DFT results

BiAuK₂ in Cmcm, neutral vacancy on the Bi sublattice (V(Bi)), μ_Bi at the Bi-rich limit by r²SCAN => E_form 2.56 eV
CuAsTe in Pnma, neutral Cu vacancy, Cu-rich by r²SCAN => E_form 0.34 eV
AlPt₈ in I4/mmm, neutral vacancy on the Pt sublattice (V(Pt)), μ_Pt at the Pt-rich limit by r²SCAN => E_form 0.66 eV
Cs₃As₂Br₉ in P3̄m1, neutral vacancy on the Br sublattice (V(Br)), μ_Br at the Br-rich limit by r²SCAN+rVV10 => E_form 1.91 eV
YLaO₃ in Ibca, neutral vacancy on the O sublattice (V(O)), μ_O at the O-rich limit by HSE => E_form 6.54 eV
Rh2Al9 in P21/c, neutral Al vacancy, Al-rich by r²SCAN => E_form 1.43 eV
CdZn2Se3 in Cc, neutral Zn vacancy, Zn-rich by r²SCAN+rVV10 => E_form 3.69 eV
HgCd4S5 in R3m, neutral S vacancy, S-rich by r²SCAN+rVV10 => E_form 1.60 eV
Ag₃CsSe₂ in C2/m, neutral vacancy on the Se sublattice (V(Se)), μ_Se at the Se-rich limit by HSE => E_form 1.93 eV
Hg3SeS2 in C2, neutral Hg vacancy, Hg-rich by r²SCAN => E_form 1.75 eV
delafossite ScAgO₂ in R3̄m, neutral vacancy on the O sublattice (V(O)), μ_O at the O-rich limit by r²SCAN => E_form 4.76 eV
Zr₅ScN₆ in C2/m, neutral vacancy on the N sublattice (V(N)), μ_N at the N-rich limit by r²SCAN => E_form 3.78 eV